Calculated properties

triclinic C14H12ClNO2 in P-1, no. 2 was studied in r²SCAN+rVV10, where its formation energy equals -0.2 eV/atom.